[r²SCAN] CoIr (I41/amd) (remark: metallic, and in good metals electrons carry most of the heat): ratio of bulk modulus to shear modulus = 2.07, compressional wave velocity = 5.14 km s⁻¹, v_t = 2.79 km s⁻¹, average sound speed v_avg = 3.11 km s⁻¹, Debye temperature = 398 K, minimum lattice thermal conductivity κ_min = 1.1 W m⁻¹ K⁻¹
[r²SCAN] NaCu₂TaS₄ (#40): energy above the ground-state hull = 28 meV per atom, cohesive energy of the solid = 4.48 eV per atom, theoretical density = 3.96 g/cm3, formation energy with SOC = -0.902 eV per atom
[r²SCAN] Fr₂NaMgF₆ (#225): atomic volume = 16.8 Å3/atom
[r²SCAN] Nb₂CrFe (#225): N(E_F) = 0.50 per eV per atom
[HSE] CsKSiO3 (P-1): calculated direct gap E_g^dir = 5.75 eV, bandgap calculated with spin–orbit coupling (SOC) = 5.63 eV
[r²SCAN] CaMg₂S₃ (#164): formation energy from the elements = -1.91 eV per atom
[r2SCAN+rVV10] CaFeP (#129): total solar absorptance of an opaque surface = 59 %, fraction of daylight transmitted by a 10-nm-thick film = 31 %, width of the hyperbolic frequency range = 0.00 eV, mean imaginary part of the interband dielectric function from 800 to 2500 nm = 10
[r²SCAN] La₃Cu₂In (#123): CIE 1976 lightness = 80, redness (a*) = -5, CIELAB b* = 3, chroma C* = 6
[r²SCAN] Pr2Ni2Sn (Immm): second-order elastic constant C44 = 18.8 GPa, second-order elastic constant C55 = 33.5 GPa, second-order elastic constant C66 = 39.8 GPa
[r²SCAN] Sr₂MnN₃ (#2): hole effective mass at 9° from the a axis = 1.4 mₑ, effective hole mass along a direction tilted 39° from the normal to the a–b plane = 2.7 mₑ, hole effective mass at 30° from the normal to the ac plane = 3.9 mₑ
[r2SCAN+rVV10] C₁₄H₁₄CoN₂O₄ (#2): bandgap pressure coefficient α_P = -24.7 meV/GPa, calculated dE_g/d ln V = 0.35 eV, calculated rate of change of the minimum vertical gap with the natural logarithm of volume = 0.34 eV, logarithmic derivative of the magnetic moment with respect to volume = -0.01, bulk modulus −V(∂P/∂V) = 14.3 GPa
[r²SCAN] Ta₂Ru₅SiB₂ (#127): bulk modulus B = 308 GPa